DFT results

Al₄Ge₂W₃ in C2, monoclinic by r²SCAN → formation energy -0.1 eV atom⁻¹
CrB-type BW by r²SCAN → formation energy -0.4 eV atom⁻¹; vs experiment: BW (tetragonal, I41/amd): formation enthalpy = -71.1 kJ/mol (298 K)